Calculated properties

C21H12OTe2 (P2/c) by r2SCAN+rVV10 -> electron effective mass 1.96 m_0
Pb2Mg6Se4Te3S (Fmm2, No. 42), -3% biaxial strain in the (001) plane by GGA-PBEsol -> electron effective mass 0.37 m_0
Mo3SSe5 (Cm, No. 8) by r²SCAN (remark: doubtful) -> electron effective mass 0.63 m_0
Ge4H11NO2Te (Pmn2_1, No. 31) by TPSS -> electron effective mass 1.16 m_0
cesium lead fluoride (CsPb2F5) (I4/mmm, No. 139) by r2SCAN+rVV10 -> electron effective mass 0.42 m_0
KPH (P1, No. 1), -3% uniaxial strain along [100] by GGA-PBEsol -> electron effective mass 0.47 m_0
CS2 (Pbcn), at 6 GPa by r2SCAN+D3(BJ) (remark: doubtful) -> electron effective mass 0.77 m_0
C3H2F6O4S2 (P21), at 2 GPa by HSE06+D3 -> electron effective mass 3.19 m_0
C26H16O2 (P2_1/c, No. 14), at 0.5 GPa by r2SCAN+D3(BJ) -> electron effective mass 1.25 m_0
lithium tantalum oxide (Li7TaO6) (R3, No. 146) by r²SCAN (remark: doubtful) -> electron effective mass 2.67 m_0
B2 caesium bromide, -0.8% biaxial strain in the (110) plane by TPSS -> electron effective mass 0.32 m_0
magnesium cadmium zinc sulfide (Mg2CdZnS4) (P3m1, No. 156) by TASK -> electron effective mass 0.32 m_0
In4Ga2Se5S (P3m1, No. 156), -1.2% uniaxial strain along [1-100] by rev-vdW-DF2 -> electron effective mass 0.07 m_0
molybdenum tungsten sulfide (MoW3S8) (Imm2, No. 44), -1.5% uniaxial strain along [100] by GFN1-xTB (tight binding) -> electron effective mass 0.82 m_0
Zn4SbP3Br4 (Cm, No. 8) by GAM -> electron effective mass 0.29 m_0
Ca2OsBiO6 (R-3) by TASK -> electron effective mass 0.50 m_0
Ga2SSe2 (Cc, No. 9) by GGA-PBEsol -> electron effective mass 0.17 m_0
C4OS5 (Pc, No. 7), at 2 GPa by r2SCAN+D3(BJ) -> electron effective mass 1.51 m_0
Ga2Te5 (I4/m), +2% uniaxial strain along [100] by LDA (remark: doubtful) -> electron effective mass 0.18 m_0
InBiTa2O8 (I-4) by mBJ (remark: doubtful) -> electron effective mass 1.29 m_0
Zr4Rh4SbAs3 (P-43m, No. 215), -2.25% uniaxial strain along [001] by GLLB-SC (remark: doubtful) -> electron effective mass 0.32 m_0
TlRbLi2TeSe (Pm), +3% biaxial strain in the (001) plane by GGA-PBEsol -> electron effective mass 0.41 m_0
potassium calcium chloride (K2CaCl4) (I4/mmm, No. 139) by r²SCAN -> electron effective mass 0.47 m_0
FeGe2C6P6 (P-31m, No. 162) by r2SCAN+rVV10 (remark: doubtful) -> electron effective mass 0.41 m_0
ruthenium tetraoxide (C2/c, No. 15), at 2 GPa by SCAN -> electron effective mass 2.35 m_0
La2YBiO4Te2 (Amm2, No. 38), -2% uniaxial strain along [010] by GGA-PBEsol (remark: doubtful: the result may have an error that comes from the set-up or the analysis) -> electron effective mass 1.16 m_0
Cd5HgS3Te3 (Cm, No. 8), +1.6% biaxial strain in the (001) plane by LAK -> electron effective mass 0.11 m_0
AsFCl2 (Cm) by mTASK -> electron effective mass 1.30 m_0
Mg2AlTaO6 (R3) by r²SCAN (remark: doubtful) -> electron effective mass 2.61 m_0
rubidium silver arsenide (Rb5AgAs2) (R-3m, No. 166) by LMBJ -> electron effective mass 0.28 m_0
rubidium dibromoiodate (R-3m, No. 166), -1.2% uniaxial strain along [0001] by GGA-PBEsol -> electron effective mass 0.86 m_0
Ti4Ru6Bi2SbAs (Cm, No. 8) by GGA-PBEsol (remark: doubtful: the gap is so narrow that the bands may be inverted) -> electron effective mass 0.66 m_0